Calculations on the etch step (*Si)SiF3 + Cl(g) → *Si• + SiClF3(g) (Cl• breaking the last Si-Si back bond; once the site has reacted with 2 F2) on Si(100)(2×1)-F, one F atop each dimer atom (periodic surface cell, 1.18 nm² in area) with RPBE//r2SCAN+rVV10 (remark: not checked against measurements; its electronic state is in doubt; without the halogen atom's spin-orbit coupling) yield a reaction energy from the separated reactants to the adsorbed products, before desorption of -2.88 eV.
With HSE06 ΔSCF on r2SCAN+rVV10 geometries, we obtain for a surface Ti atom (bonded to 6 O; 1.5 Å below the adsorbate-free surface's top heavy atom) beside intact adsorbed Si(nPr)Cl3 on hydroxylated anatase TiO2(001) slab with 4.7 terminally bound OH per nm² of surface (areal coverage of 0.78 per square nanometer) (remark: its lab check passed, but had no case like this; the real surface's full reconstruction is left out; less sure, as electrons probably drifted into a level that the hole pulls down; less sure for a transition metal in a compound) a XPS chemical shift of Ti 2p3/2 from the substrate component of -0.21 eV.
Calculations on the complex formed by O-site N and Al-site Si in α-aluminium oxide (ground-state configuration in each charge state) with HSE (remark: not checked against measurements) yield a change in defect formation energy at -1.5% volumetric strain under hydrostatic deformation, charge state 0 of -23 meV, a change in defect formation energy at +1.5% volumetric strain under hydrostatic deformation, charge state 0 of 22 meV, an E_form(ε_biax = -2%) − E_form(ε_biax = 0), (001) plane, q = 0 of -39 meV, an E_form(ε_biax = +2%) − E_form(ε_biax = 0), (001) plane, q = 0 of 46 meV, a change in defect formation energy at -1% strain under uniaxial stress along [100] for charge state 0, most favorable orientation of -20 meV and a change in defect formation energy at +1% strain under uniaxial stress along [100] for charge state 0, most favorable orientation of -2 meV.
Calculations on the reaction O-GaEt(OH)* + H2O → O-Ga(OH)2* + C2H6 (co-reactant's ligand exchange; following O-H* + GaEt3 → O-GaEt2* + C2H6 and then O-GaEt2* + H2O → O-GaEt(OH)* + C2H6; the grafted Ga is bonded to one O and one OH of the surface) on SiO2(101) (α-cristobalite, 4.9 single silanols/nm²) (simulation box cross-sectional area: 1.63 nm2) with r2SCAN+rVV10 yield a new Ga-O bond length in the product of 1.80 Å and a new H-O bond length in the product of 0.98 Å.
With ωB97M-V/SMD//B3LYP-D4, we obtain for the aqueous cleavage of the Ga-As bond of Ga(OH)2(H2O)-AsH2 (a cluster model of GaAs) by HF (1 further explicit water, etchant at 1 mol/L, a path on which the metal first binds the new group) (remark: this method missed its lab check; includes the metal's uptake of water; the metal may hold too few waters) a relative Gibbs energy of the pre-reactive complex (25 °C, separated reactants as zero) of -1.9 kJ/mol, a relative Gibbs free energy of TS1 (Ga-F bond forming and 2 H transfers, 25 °C, separated reactants set to zero) of 29.2 kJ/mol, a Gibbs energy change at 25 °C from the separated reactants to the first intermediate (bond uncleaved, metal bearing a new group other than water) of -23.1 kJ/mol, a ΔG‡ of TS2 (3 H transfers) measured from the separated reactants at 25 °C of 52.6 kJ/mol, a G(INT2) − G(separated reactants) at 25 °C (bond intact, new non-aqua ligand on the metal) of 8.3 kJ/mol and a Gibbs free energy of the product complex relative to the separated reactants at 25 °C of -5.2 kJ/mol.
With r2SCAN+rVV10, we obtain for a single Co adatom on Ta(110) with Bi in a quarter of its top layer (remark: the adatom is metastable, as it's lower once it enters or rearranges the surface; probably depends on the cell's size; functionals disagree on its spin; the added element's arrangement is assumed) an energy change on exchange with a surface atom of -1.670 eV.
With optB86b-vdW on r2SCAN geometries, we obtain for Si-site Ca in moly disilicide (MoSi2) (I4/mmm) (Δμ_i ≤ 0 and vacancy E_f ≥ 0 as the only bounds on the rich limits, no limits from other compounds) (remark: not checked against measurements; may not be converged with the cell's size) a solution energy of Ca under Mo-rich conditions, relative to bulk Ca of 2.45 eV and a solution energy of Ca under Si-rich conditions, relative to bulk Ca of 3.14 eV.
With r2SCAN+rVV10, we obtain for the reaction Si-C + H2S → Si-SH + H-C of one molecule with one Si-C bond in organosilicate glass (SiCOH) with 25% of its bridges as Si-CH2-Si (Si32C16O48H32 model) (1.87 Å bond selected for a low-energy activated complex, first shell of 2 O and 2 C for the attacked Si, 2 H and 2 Si for the leaving C, Si–C–neighbor angles 109°, 110°, 111°) (remark: not checked against measurements; the glass is a bond-switching model) an energy of the pre-reaction complex relative to the gas-phase molecule and the bare glass of -0.60 eV.
Calculations on an H atom (neighbours Ga at 1.56 Å (which has 3 O); nearest O at 2.62 and 2.65 Å) at an O vacancy holding one H (charge -1; as H on metal; the missing O was bonded to 1 In, 2 Ga and 1 Zn; nearest metals Ga at 1.5 Å, Zn at 1.7 Å, In at 2.4 Å, Ga at 2.5 Å and Ga at 2.9 Å) in amorphous-phase InGaZnO4 with HSE06 on r2SCAN geometries (remark: such values missed their lab check, which had only other elements; a learned potential made the glass; it may ionize in a larger cell; metals trap two of the electrons, and in HSE06 such forms are almost never as stable as charge +1) yield a ²H quadrupole coupling constant C_Q of 0.077 MHz and a quadrupole asymmetry parameter η of 0.04.
With HSE, we obtain for a Si vacancy near the interface of SiO2 on Si0.75Ge0.25(110) strained to Si (6.7 Å into the Si0.75Ge0.25 from interface 1, at a site bonded to 2 Ge + 2 Si) (remark: one site in one model; one charge is only metastable; this method missed its lab check) a thermodynamic charge-state transition energy (-2/-3) measured from the valence band top of amorphous SiO2 of 5.11 eV and a (-2/-3) charge transition level below the CBM of amorphous SiO2 of 2.36 eV.
With DD-r2SCAN, we obtain for a missing Zn atom in zinc-blende ZnS (F-43m) (μ_tot(q = +1) = 1 μB, μ_tot(q = 0) = 0 μB) a (0/+) defect level above the top of the valence band of 0.40 eV and a (0/+) defect level below the bottom of the conduction band of 3.54 eV.
With r2SCAN+rVV10//rev-vdW-DF2, we obtain for the reaction Ru(cymene)(tmm)* + O* → Ru(cyclo[C(C(CH3)2)CHCHC(CH3)CHCH])(tmm)* + OH* on Ru(0001) precovered with 5.0 O per nm² (1.59 nm² cell, cymene: p-cymene, tmm: trimethylenemethane) (remark: the same calculation in rev-vdW-DF2 missed its lab check on clean surfaces' barriers) a transition-state energy relative to the separately adsorbed reactants of 1.73 eV.